{"formula": "Si(111) surface with each topmost Si atom bonded to one H atom", "case": "etch step (*Si)GeCl3 + HF(g) + H2O(g) → *SiH + GeCl3F(g) + H2O(g) (HF breaking the last Ge-Si back bond, with H2O as the proton's relay), 1.15 nm² supercell", "xc": "HSE06-D3(BJ)//r2SCAN+rVV10", "remark": "its k-points omit Γ, so the gap may be too wide", "lowest unoccupied orbital energy ε_LUMO of the slab relative to E_vac (post-step, any volatile product removed) [eV]": -3.45}
{"formula": "a 4-atom Nb cluster on Ru(0001), with a full layer of H in fcc hollows", "case": "lowest form found, unreacted with the surface", "xc": "r2SCAN+rVV10", "remark": "this method missed its lab check; a larger cell may hold a lower, longer shape; rests on an intact structure that is metastable against reacting with the surface", "−E_form per atom of the adsorbed cluster, relative to isolated adatoms (positive = stable) [eV]": 0.10, "binding energy of one atom to the rest of the adsorbed cluster, relative to an isolated adatom (positive if bound) [eV]": 0.50, "formation energy per metal atom (reference: bulk metal) [eV]": 1.45, "E_b = (E_slab + n E_atom − E_cluster/slab)/n [eV]": 5.31, "energy to split into supported clusters of 2 and 2 atoms [eV]": 1.31}
{"formula": "a-GaZnO (Ga:Zn = 1:2)", "case": "O atom (neighbours Ga at 1.82 Å (which has 4 O), Zn at 1.93 Å (4 O), Zn at 1.95 Å (4 O); 3.23 Å from the defect) at an O vacancy holding one H (charge -1; as H on metal; the missing O was bonded to 1 Ga and 2 Zn; nearest metals Zn at 1.4 Å, Ga at 1.6 Å, Zn at 2.3 Å, Zn at 3.2 Å and Zn at 3.3 Å)", "xc": "LAK ΔSCF on r2SCAN geometries", "remark": "not checked against measurements; a learned potential made the glass; metals trap two of the electrons, and in HSE06 such forms are almost never as stable as charge +1; without the cell's charged background, about 0.2 eV higher per unit of positive charge", "O 1s chemical shift in binding energy, referenced to the average of all O sites in the defect-free film [eV]": -0.16}
{"formula": "polar orthorhombic (Pca21) Hf₀.₅Zr₀.₅O₂ with Ge on 3.12% of the cation sites and Ce on 3.12% of the cation sites", "case": "σ = 0, single SQS configuration, Hf₁₅Zr₁₅GeCeO₆₄", "xc": "HSE06", "remark": "not checked against measurements", "calculated VBM–CBM gap (counting any defect levels) [eV]": 4.12}
{"formula": "As at the coincidence interface of Mo(001) with TiN(001)", "case": "one solute atom per 0.79 nm², matched at 8:9 surface cells, rotated by 45°, TiN strained by -0.7% and -0.7%", "xc": "PBEsol", "remark": "not checked against measurements; an idealized interface, with no sites tried inside the TiN", "lowest segregation energy, referenced to a substitutional site in bulk Mo (negative values favour segregation) [eV]": -2.05}
{"formula": "monoclinic HfO₂(1̄11) hydroxylated to 2.3 bridged and 2.3 terminal OH groups/nm²", "case": "Cl atom (in Cl5W; bonded to W, and to Hf of the surface) of reacted WCl6 (split into Cl5W (on Hf and O) and Cl (on Hf)), θ = 0.76 nm⁻²", "xc": "PBEsol ΔSCF on r2SCAN+rVV10 geometries", "remark": "not checked against measurements; other products may be lower", "Cl 2p3/2 core-electron binding energy shift (ΔCEBE) relative to Cl bound to W in an isolated WCl₆ molecule [eV]": -1.64}
{"formula": "Rh(CH₂CHCH₂)₃* on CH₂CHCH₂-precovered Rh(211), 2.2 CH₂CHCH₂ nm⁻²", "case": "1.78 nm² surface supercell", "xc": "optB88-vdW//rev-vdW-DF2", "remark": "the same calculation in rev-vdW-DF2 missed its lab check on clean surfaces", "adsorption energy (negative values indicate binding) [eV]": -2.03}
{"formula": "gas-phase ligand exchange MoH2(EtCp)2 + Zn(C2H5)2 → MoH(C2H5)(EtCp)2 + ZnH(C2H5)", "xc": "r2SCAN-D4//ωB97X-D3(BJ)", "remark": "not checked against measurements", "Δ‡H at 298 K (singlet PES, referenced to separated reactants) [kJ/mol]": 164.0}
{"formula": "vacancy on the Si site near the interface of the ZrO₂/SiO₂ layers on Si(001)", "case": "site coordinated to 4 Si in the Si layer, 1.7 Å below its upper (001) interface with SiO₂ (interface 1)", "xc": "TASK", "remark": "one site in one model; one charge is only metastable; a nearby site is lower; a lower state of another sort isn't counted; includes a wider rearrangement of the stack; not converged with the cell's size; the same calculation in HSE06 missed its lab check", "-1/-2 trap level above the silicon valence band edge [eV]": 1.10}
{"formula": "anatase titania", "sg": "I4₁/amd", "case": "pair made of a fluorine-for-oxygen substitution and a magnesium-for-titanium substitution (F_{O}–Mg_{Ti}), charge 0, spin 1/2, about C2v symmetry, nucleus: Ti with 6 O at 1.84 to 2.07 Å, 2.07 Å from the atom with the most spin, mean of 2 alike", "xc": "PBEsol on HSE06 geometries", "remark": "this charge is never the stable one", "⁴⁷Ti Fermi contact term a_iso [MHz]": 2.67, "⁴⁷Ti anisotropic hyperfine coupling b (A∥ = a + 2b) [MHz]": -0.14, "quadrupole coupling constant eQV_zz/h for titanium-47 [MHz]": 14.0, "atomic spin population (Voronoi partitioning) [electrons]": -0.022}
{"formula": "near-interfacial O_i defect in an a-HfO₂/a-Al₂O₃ stack", "case": "d = 0.9 Å from interface 2 into a-Al₂O₃, bonding: 2 O (q = +2), 2 Al + 2 Hf (q = -2)", "xc": "r2SCAN", "remark": "one site in one model; the glass itself may hold the carrier; the defect moves or rebonds away from this site; not converged with the cell's size; the same calculation in HSE06 missed its lab check", "trap energy E_T − E_V for the 0/-2 transition, with respect to the a-HfO₂ valence band [eV]": 0.84}
{"formula": "silicon dangling bond back-bonded to three oxygen atoms near the interface of SiO₂ with Si(001)", "case": "3.1 Å into the amorphous SiO2 from interface 1, total charge 0, reaction: Si• + HF → Si-F + H", "xc": "r2SCAN", "remark": "one path at one site in one model; the products have a lower arrangement; not checked against measurements", "reverse barrier [eV]": 1.61, "energy change of the reaction (products minus reactants) [eV]": -0.76}
{"formula": "hexagonal vanadium mononitride", "sg": "P6̄m2", "case": "hafnium diffusion by exchange with a vacancy, on the V sublattice, in a pair with one V vacancy", "xc": "PBEsol on r2SCAN geometries", "remark": "not checked against measurements; a structure wasn't relaxed in its final electronic state", "vacancy–solute binding energy, positive for attraction [eV]": 0.88}
{"formula": "wurtzite gallium(III) nitride", "case": "pair made of a lithium-for-gallium substitution and a manganese-for-gallium substitution (Li_{Ga}–Mn_{Ga}), minimum-energy configuration at every charge state", "xc": "r2SCAN", "remark": "not checked against measurements", "ΔV_rel (q = -1, E_F = E_V) [Å3]": 0.2, "trace of the relaxation volume tensor for q = -1, E_F at the CBM [Å3]": -5.5, "strain derivative of the defect formation energy, dE_f/dε, for biaxial tension in the (001) plane, q = -1, E_F at the VBM [meV/%]": -25, "strain derivative of the defect formation energy for uniaxial stress along [100] (tensile strain positive), charge state -1, E_F at the VBM, minimum over defect orientations [meV/%]": -38, "max. dE_f/dε over orientations (uniaxial stress ∥ [100], tensile ε > 0, q = -1, E_F = E_VBM) [meV/%]": 7}
{"formula": "the gas-phase dissociative electron attachment e⁻ + La(SiMe3)Cl2 → LaCl2⁻ + SiMe3", "xc": "ωB97M-V//ωB97X-D3(BJ)", "remark": "not checked against measurements", "thermochemical threshold E_th(0 K) [eV]": 1.18}
{"formula": "amorphous indium gallium zinc oxide with an atomic ratio of In:Ga:Zn = 1:3:6", "case": "O atom (bonded to 1 Ga and 3 Zn; 3.05 Å from the defect) at interstitial H (charge +1; as a hydroxyl; nearest metals Zn at 2.3 Å, Zn at 2.4 Å, Zn at 2.5 Å, Ga at 2.8 Å and Zn at 2.8 Å)", "xc": "LAK on r2SCAN geometries", "remark": "such values missed their lab check; a learned potential made the glass", "¹⁷O quadrupole coupling constant (C_Q) [MHz]": 2.43}